Within RPBE on r²SCAN geometries, Li migration by the vacancy mechanism in Ni3Si in Pm-3m (on Ni's site, paired with a vacancy of Ni, rich limits set by the pure elements or spontaneous vacancies, ignoring other compounds) (remark: the same calculation in r2SCAN missed its lab check; an upper bound; diffusion in real samples may be far faster) is found to have a Q with thermal equilibrium vacancies (Ni-rich limit) of 2.23 eV and a Q with thermal equilibrium vacancies (Si-rich limit) of 1.67 eV. Within RPBE on r²SCAN geometries, In migration by the vacancy mechanism in Ti5Si3 in P63/mcm (on Ti's site, paired with a vacancy of Ti, rich limits set by the pure elements or spontaneous vacancies, ignoring other compounds) (remark: the same calculation in r2SCAN missed its lab check; an upper bound; diffusion in real samples may be far faster) is found to have a Q with thermal equilibrium vacancies (Ti-rich limit) of 4.89 eV and a Q with thermal equilibrium vacancies (Si-rich limit) of 3.69 eV. Within PBEsol on r²SCAN geometries, vacancy-assisted rhenium migration in AlOs in No. 221 (Re_Os + V_Os start, lowest-energy pair with Re on the Al site, rich limits from the elemental phases or spontaneous vacancy formation, competing phases ignored) (remark: the same calculation in r2SCAN missed its lab check; an upper bound; diffusion in real samples may be far faster) is found to have a Q with thermal equilibrium vacancies (Os-rich limit) of 4.30 eV and a Q with thermal equilibrium vacancies (Al-rich limit) of 3.59 eV. Within PBEsol on r²SCAN geometries, Bi migration by the vacancy mechanism in Ni2Al3 in P-3m1 (on Al's site, paired with a vacancy of Al, rich limits set by the pure elements or spontaneous vacancies, ignoring other compounds) (remark: the same calculation in r2SCAN missed its lab check; an upper bound; diffusion in real samples may be far faster) is found to have a Q with thermal equilibrium vacancies (Ni-rich limit) of 2.57 eV and a Q with thermal equilibrium vacancies (Al-rich limit) of 3.60 eV. Vacancy-assisted calcium migration in tantalum hemicarbide in No. 164 (Ta sublattice, paired with V_Ta, rich limits at the elemental references or the onset of spontaneous vacancy formation, other compounds not considered) was studied in optB86b-vdW on r²SCAN geometries (remark: the same calculation in r2SCAN missed its lab check; diffusion in real samples may be far faster), where its Q with thermal equilibrium vacancies (Ta-rich limit) equals 8.18 eV and its Q with thermal equilibrium vacancies (C-rich limit) equals 7.19 eV. Within PBEsol on r²SCAN geometries, vacancy-assisted ruthenium migration in iridium monosilicide in No. 62 (substitutional on the Ir site, paired with an Ir vacancy, b < a < c setting, chemical potentials limited by the elemental phases or spontaneous vacancy formation, competing compounds neglected) (remark: the same calculation in r2SCAN missed its lab check; an upper bound; diffusion in real samples may be far faster) is found to have a Q with thermal equilibrium vacancies (Ir-rich limit) of 4.72 eV and a Q with thermal equilibrium vacancies (Si-rich limit) of 3.26 eV. Within optB86b-vdW on r²SCAN geometries, vacancy-assisted palladium migration in rhodium aluminide in No. 221 (Rh sublattice, paired with V_Rh, rich limits at the elemental references or the onset of spontaneous vacancy formation, other compounds not considered) (remark: the same calculation in r2SCAN missed its lab check; an upper bound; diffusion in real samples may be far faster) is found to have a Q with thermal equilibrium vacancies (Rh-rich limit) of 4.91 eV and a Q with thermal equilibrium vacancies (Al-rich limit) of 3.17 eV. Vacancy-assisted gallium migration in molybdenum monocarbide in No. 187 (Mo sublattice, paired with V_Mo, rich limits at the elemental references or the onset of spontaneous vacancy formation, other compounds not considered) was studied in optB86b-vdW on r²SCAN geometries (remark: the same calculation in r2SCAN missed its lab check; diffusion in real samples may be far faster), where its Q with thermal equilibrium vacancies (Mo-rich limit) equals 8.40 eV and its Q with thermal equilibrium vacancies (C-rich limit) equals 7.95 eV. Within optB86b-vdW on r²SCAN geometries, vacancy-assisted calcium migration in divanadium nitride in No. 162 (substitutional on the V site, paired with a V vacancy, chemical potentials limited by the elemental phases or spontaneous vacancy formation, competing compounds neglected) (remark: the same calculation in r2SCAN missed its lab check; diffusion in real samples may be far faster) is found to have a Q with thermal equilibrium vacancies (V-rich limit) of 4.98 eV and a Q with thermal equilibrium vacancies (N-rich limit) of 3.34 eV. Sb migration by the vacancy mechanism in TiAlN2 in I41/amd (an ordered alloy, on N's site, paired with a vacancy of N) was studied in RPBE on r²SCAN geometries (remark: the same calculation in r2SCAN missed its lab check; diffusion in real samples may be far faster), where its diffusion activation energy at the equilibrium vacancy concentration, N2 reference equals 5.35 eV. Vacancy-assisted yttrium migration in dititanium nitride in No. 136 (Ti sublattice, paired with V_Ti, rich limits at the elemental references or the onset of spontaneous vacancy formation, other compounds not considered) was studied in RPBE on r²SCAN geometries (remark: the same calculation in r2SCAN missed its lab check; diffusion in real samples may be far faster), where its Q with thermal equilibrium vacancies (Ti-rich limit) equals 5.42 eV and its Q with thermal equilibrium vacancies (N-rich limit) equals 3.65 eV. Within r²SCAN, vacancy-assisted zinc migration in vanadium nitride in No. 187 (N sublattice, paired with V_N, rich limits at the elemental references or the onset of spontaneous vacancy formation, other compounds not considered) (remark: this method missed its lab check; an upper bound; a structure wasn't relaxed in its final electronic state; diffusion in real samples may be far faster) is found to have a Q with thermal equilibrium vacancies (V-rich limit) of 3.88 eV and a Q with thermal equilibrium vacancies (N-rich limit) of 6.59 eV. Vacancy-assisted iron migration in tungsten in No. 223 (occupying the W lattice site, associated with a missing W atom) was studied in RPBE on r²SCAN geometries (remark: the same calculation in r2SCAN missed its lab check on differences between solutes), where its activation energy of diffusion with equilibrium vacancies equals 6.21 eV and its activation energy for diffusion with a frozen-in vacancy concentration equals 2.74 eV. Within r²SCAN, vacancy-assisted titanium migration in gold in No. 225 (occupying the Au lattice site, associated with a missing Au atom) (remark: this method missed its lab check on differences between solutes; sensitive to the numerical settings) is found to have an activation energy of diffusion with equilibrium vacancies of 1.41 eV and an activation energy for diffusion with a frozen-in vacancy concentration of 0.98 eV. Ga migration by the vacancy mechanism in HfC in Fm-3m (on Hf's site, paired with a vacancy of Hf, rich limits set by the pure elements or spontaneous vacancies, ignoring other compounds) was studied in r²SCAN (remark: this method missed its lab check; a lower resting form isn't counted; a lower path may be missing; diffusion in real samples may be far faster), where its Q with thermal equilibrium vacancies (Hf-rich limit) equals 11.27 eV and its Q with thermal equilibrium vacancies (C-rich limit) equals 9.83 eV. Vacancy-assisted cobalt migration in dinickel silicide in No. 62 (substitutional on the Ni site, paired with a Ni vacancy, b < a < c setting, chemical potentials limited by the elemental phases or spontaneous vacancy formation, competing compounds neglected) was studied in optB86b-vdW on r²SCAN geometries (remark: the same calculation in r2SCAN missed its lab check; diffusion in real samples may be far faster), where its Q with thermal equilibrium vacancies (Ni-rich limit) equals 2.44 eV and its Q with thermal equilibrium vacancies (Si-rich limit) equals 1.64 eV. Ag migration by the vacancy mechanism in NiSi2 in Fm-3m (on Si's site, paired with a vacancy of Si, rich limits set by the pure elements or spontaneous vacancies, ignoring other compounds) was studied in RPBE on r²SCAN geometries (remark: the same calculation in r2SCAN missed its lab check; an upper bound; diffusion in real samples may be far faster), where its Q with thermal equilibrium vacancies (Ni-rich limit) equals 1.49 eV and its Q with thermal equilibrium vacancies (Si-rich limit) equals 1.95 eV. Cd migration by the vacancy mechanism in NbSi2 in P6222 (on Si's site, paired with a vacancy of Si, rich limits set by the pure elements or spontaneous vacancies, ignoring other compounds) was studied in PBEsol on r²SCAN geometries (remark: the same calculation in r2SCAN missed its lab check; diffusion in real samples may be far faster), where its Q with thermal equilibrium vacancies (Nb-rich limit) equals 2.52 eV and its Q with thermal equilibrium vacancies (Si-rich limit) equals 3.51 eV. Vacancy-assisted germanium migration in dimolybdenum carbide in No. 60 (substituting for Mo, with an Mo vacancy partner, cell setting a < c < b, rich conditions bounded by the elemental phases or by spontaneous vacancy formation, other compounds neglected) was studied in RPBE on r²SCAN geometries (remark: the same calculation in r2SCAN missed its lab check; diffusion in real samples may be far faster), where its Q with thermal equilibrium vacancies (Mo-rich limit) equals 4.75 eV and its Q with thermal equilibrium vacancies (C-rich limit) equals 4.47 eV. Vacancy-assisted sodium migration in aluminum in No. 225 (occupying the Al lattice site, associated with a missing Al atom) was studied in PBEsol on r²SCAN geometries (remark: the same calculation in r2SCAN missed its lab check on differences between solutes), where its activation energy of diffusion with equilibrium vacancies equals 1.22 eV and its activation energy for diffusion with a frozen-in vacancy concentration equals 0.52 eV. Within RPBE on r²SCAN geometries, vacancy-assisted chromium migration in Al3Ru2 in No. 139 (Al sublattice, paired with V_Al, rich limits at the elemental references or the onset of spontaneous vacancy formation, other compounds not considered) (remark: the same calculation in r2SCAN missed its lab check; an upper bound; diffusion in real samples may be far faster) is found to have a Q with thermal equilibrium vacancies (Ru-rich limit) of 2.34 eV and a Q with thermal equilibrium vacancies (Al-rich limit) of 3.46 eV. Within r²SCAN, vacancy-assisted cadmium migration in nickel monoaluminide in No. 221 (Ni sublattice, paired with V_Ni, rich limits at the elemental references or the onset of spontaneous vacancy formation, other compounds not considered) (remark: this method missed its lab check; an upper bound; diffusion in real samples may be far faster) is found to have a Q with thermal equilibrium vacancies (Ni-rich limit) of 3.73 eV and a Q with thermal equilibrium vacancies (Al-rich limit) of 2.67 eV. Sn migration by the vacancy mechanism in TaC in Fm-3m (on C's site, paired with a vacancy of C, rich limits set by the pure elements or spontaneous vacancies, ignoring other compounds) was studied in RPBE on r²SCAN geometries (remark: the same calculation in r2SCAN missed its lab check; diffusion in real samples may be far faster), where its Q with thermal equilibrium vacancies (Ta-rich limit) equals 2.84 eV and its Q with thermal equilibrium vacancies (C-rich limit) equals 3.25 eV.